{"compound": "C₃₀H₃₀Dy₂N₂O₁₆", "space_group": "P-1", "method": "r²SCAN+rVV10", "V/N [A^3/atom]": 9.7}
{"compound": "Ca₈GaMg₂", "space_group": "C2/m", "method": "r²SCAN", "V/N [A^3/atom]": 35.2}
{"compound": "YSc3C2S2", "space_group": "P3m1", "method": "r²SCAN", "V/N [A^3/atom]": 16.3}
{"compound": "AlMnMoRu", "space_group": "F-43m", "method": "r²SCAN", "V/N [A^3/atom]": 14.1}
{"compound": "B₄Mn₃Mo₃", "space_group": "Amm2", "method": "r²SCAN", "V/N [A^3/atom]": 10.3}
{"compound": "Br₆In₂Ta", "space_group": "P-1", "method": "r²SCAN+rVV10", "V/N [A^3/atom]": 31.0}
{"compound": "AuCoSc₃", "space_group": "Fmmm", "method": "r²SCAN", "V/N [A^3/atom]": 19.1}
{"compound": "Rb3SrCd2Cl9", "space_group": "P-3m1", "method": "r²SCAN+rVV10", "V/N [A^3/atom]": 30.1}